Ta3Rh5 (space group Amm2)
functional: DFT-PBEsol
ΔH_f: -0.50 eV/atom

TiPtGe (space group P-62m)
functional: LAK
remark: doubtful: it includes the strain energy of another functional's geometry
ΔH_f: -0.75 eV/atom